Simulation summary

Crystal; Space group; Functional; Theoretical band gap [eV]
GeSi₃₈BC₃₉As; #1; HSE06; 2.96